monoclinic Al4 Se3 Te3 (space group No. 10) (biaxial ε∥ = +0.75%, (001) plane) was studied in PBE+D3(BJ), where its density of states within about 0.2 eV of the Fermi level equals 0.167 states/eV per atom, its energy relative to the unstrained cell equals 0.872 meV/atom and its mean in-plane stress, positive in tension equals 0.843 GPa.

Within DFT (r2SCAN), hexagonal Hf1 Mo1 N2 (space group No. 187) is found to have a density of states within about 0.2 eV of the Fermi level of 0.385 states/eV per atom and a mean Fermi velocity of 4.673 10⁵ m/s.

Ti2Mo2CN3 (space group Imm2) was studied in DFT (r2SCAN), where its density of states within about 0.2 eV of the Fermi level equals 0.347 states/eV per atom.

Within GFN1-xTB (tight binding), Si3C (space group R3m) (at 15 GPa) (remark: doubtful: it relaxed to a cell whose proportions differ from the given one's by over 8%) is found to have a density of states within about 0.2 eV of the Fermi level of 0.184 states/eV per atom and a mean Fermi velocity of 4.652 10⁵ m/s.

Within optB88-vdW, rhombohedral Ag1 Hg2 In1 Y4 (space group No. 166) is found to have a density of states within about 0.2 eV of the Fermi level of 1.072 states/eV per atom.

Within DFT (r2SCAN), trigonal Ga1 Ge2 Sb1 Te5 (space group No. 156) is found to have a density of states within about 0.2 eV of the Fermi level of 0.248 states/eV per atom.

hcp Cu (space group P63/mmc) was studied in PW91, where its density of states within about 0.2 eV of the Fermi level equals 0.334 states/eV per atom and its mean Fermi velocity equals 9.565 10⁵ m/s.

Within DFT (PBEsol), trigonal As2 Cd4 S1 (space group No. 156) (-3% (0001) biaxial strain, out-of-plane dimension fixed) is found to have a density of states within about 0.2 eV of the Fermi level of 0.126 states/eV per atom, an energy relative to the unstrained cell of 20.33 meV/atom and a mean in-plane stress, positive in tension of -3.647 GPa.